Simulation summary

Calculations on a substitutional Br impurity at the Te site in rhombohedral PbCdSeTe (R3m, no. 160) (1 out of 7) with PET-OMAD-S (machine-learned potential) yield a ΔE_sub of -0.96 eV.
Calculations on Pd substituting for Li in LiOH (P4/nmm) (under -1% of biaxial strain in the (001) plane, 1 in 8) with GGA-PBE (remark: doubtful: it includes the strain energy of another functional's geometry) yield a ΔE_sub of 5.22 eV.
Calculations on a substitutional Ga impurity at the Zn site in B2 MnZn (Pm-3m, no. 221) (1 out of 16) with r²SCAN+rVV10 (remark: doubtful: it includes the strain energy of another functional's geometry) yield a ΔE_sub of -0.08 eV.
With PET-MAD-S 1.6 (machine-learned potential), we obtain for a substitutional Si impurity at the Sb site in rhombohedral Au5Sb (R32, no. 155) (1 out of 4) a ΔE_sub of 0.05 eV.
With PET-OMat-S (machine-learned potential), we obtain for a substitutional B impurity at the Si site (site 3 of 6) in trigonal SiGe (P3m1, no. 156) (1 out of 18) a ΔE_sub of 0.78 eV.
Calculations on a substitutional Bi impurity at the Se site (site 1 of 3) in trigonal NbWSSe3 (P3m1, no. 156) (1 out of 12) with optB88-vdW (remark: doubtful: it includes the strain energy of another functional's geometry) yield a ΔE_sub of 1.79 eV.
Calculations on a substitutional Zn impurity at the Ga site in cubic Nb6AlGa (Pm-3, no. 200) (1 out of 4) with PET-OMat-S (machine-learned potential) yield a ΔE_sub of 0.84 eV.
Calculations on a substitutional Al impurity at the Si site (next to 1 Ge and 3 Si) in trigonal GeSi3 (P3m1, no. 156) (1 out of 27) with r2SCAN meta-GGA (remark: doubtful) yield a ΔE_sub of 0.54 eV.
Calculations on a substitutional Cr impurity at the Ta site in hexagonal TaVS4 (P-6m2, no. 187) (1 out of 4) with PBE+D3(BJ) yield a ΔE_sub of 1.07 eV.
Calculations on a substitutional Ga impurity at the Ti site in cubic Sc3TiN4 (Pm-3m, no. 221) (1 out of 4) with MACE-MPA-0 (machine-learned potential) yield a ΔE_sub of 3.67 eV.
Calculations on a substitutional Ga impurity at the Ge site (site 1 of 2) in monoclinic Ge3Si3N8 (C2, no. 5) (1 out of 6) with GGA-PBE yield a ΔE_sub of 0.70 eV.
With GGA-PBE, we obtain for a substitutional Te impurity at the I site in rhombohedral Cs3RbBr2I2 (R-3m, no. 166) (1 out of 8) (remark: doubtful: it includes the strain energy of another functional's geometry) a ΔE_sub of 2.59 eV.
With r²SCAN+rVV10, we obtain for a substitutional Si impurity at the Ga site (site 2 of 2) in monoclinic GaAlAs2 (Cm, no. 8) (1 out of 9) a ΔE_sub of 1.81 eV.
With PET-OMat-S (machine-learned potential), we obtain for a substitutional Cd impurity at the In site in hexagonal In2GaAlO6 (P-6m2, no. 187) (1 out of 6) a ΔE_sub of 2.51 eV.
With PET-OMat-S (machine-learned potential), we obtain for Ag substituting for Pt in PtHg2 (P4/mmm) (1 in 8) a ΔE_sub of 0.47 eV.
Calculations on a substitutional Ti impurity at the vanadium site in hexagonal Nb4VC2N3 (P-6m2, no. 187) (1 out of 4) with TPSS (remark: doubtful: it includes the strain energy of another functional's geometry) yield a ΔE_sub of -0.17 eV.
Calculations on P substituting for Se in PdTeSe (P3m1) (1 in 9) with GGA-PBE yield a ΔE_sub of 0.61 eV.
Calculations on Mg substituting for Tl in Li3TlTe3 (Pm-3m) (1 in 8) with optB88-vdW (remark: doubtful: it includes the strain energy of another functional's geometry) yield a ΔE_sub of -1.31 eV.
Calculations on a substitutional In impurity at the Si site in orthorhombic Ge3SiO8 (Cmmm, no. 65) (1 out of 4) with GGA-PBE yield a ΔE_sub of 5.56 eV.
Calculations on a substitutional Se impurity at the P site (site 2 of 3) in monoclinic Ga2BP3 (Cc, no. 9) (1 out of 18) with PET-OMat-S (machine-learned potential) yield a ΔE_sub of 0.53 eV.
With MACE-MPA-0 (machine-learned potential), we obtain for a substitutional As impurity at the Bi site in cubic K3BiO3 (P213, no. 198) (1 out of 4) a ΔE_sub of -1.21 eV.
With PW91, we obtain for a substitutional Si impurity at the As site in tetragonal In2PAs (P-4m2, no. 115) (1 out of 8) (remark: doubtful: it includes the strain energy of another functional's geometry) a ΔE_sub of 1.57 eV.
With r2SCAN meta-GGA, we obtain for a substitutional Sn impurity at the Sb site (site 1 of 2) in trigonal Ga3AsSb2 (P3m1, no. 156) (biaxially strained by +3% in the (0001) plane ({111} in cubic notation), substituted fraction 1/8) (remark: doubtful: it includes the strain energy of another functional's geometry) a ΔE_sub of 0.86 eV.
Calculations on a substitutional Mg impurity at the Al site (site 1 of 2) in trigonal InAl2As3 (P3m1, no. 156) (biaxially strained by -1% in the (0001) plane ({111} in cubic notation), substituted fraction 1/8) with GGA-PBEsol yield a ΔE_sub of 0.54 eV.
Calculations on a substitutional B impurity at the C site (site 2 of 3) in trigonal SiGe5C6 (P31m, no. 157) (1 out of 18) with r²SCAN+rVV10 (remark: doubtful: it includes the strain energy of another functional's geometry) yield a ΔE_sub of 1.11 eV.
Calculations on a substitutional Cd impurity at the Al site in orthorhombic InAlGa2Sb4 (Pmm2, no. 25) (1 out of 4) with PET-OMat-S (machine-learned potential) yield a ΔE_sub of 0.43 eV.
Calculations on a substitutional B impurity at the C site in rock-salt TiC (Fm-3m, no. 225) (1 out of 16) with r2SCAN meta-GGA yield a ΔE_sub of 1.38 eV.
With GGA-PBE, we obtain for Sb substituting for Pb in PbCdSSe (R3m) (1 in 7) (remark: doubtful: it includes the strain energy of another functional's geometry) a ΔE_sub of 1.16 eV.
With GGA-PBE, we obtain for a substitutional In impurity at the Cd site in tetragonal CdAl2O4 (I41/amd, no. 141) (1 out of 4) a ΔE_sub of 0.71 eV.
With PBEsol+D3(BJ), we obtain for a substitutional Ag impurity at the Zn site in cubic Mg3ZnS4 (Pm-3m, no. 221) (1 out of 4) a ΔE_sub of 1.34 eV.
With GGA-PBEsol, we obtain for a substitutional Sc impurity at the Hf site (site 1 of 2) in orthorhombic Hf3ZrO8 (Amm2, no. 38) (1 out of 6) (remark: doubtful: it includes the strain energy of another functional's geometry) a ΔE_sub of 2.96 eV.
With MACE-MPA-0 (machine-learned potential), we obtain for Ni substituting for Au in Nb3Au (Pm-3n) (1 in 8) a ΔE_sub of 0.23 eV.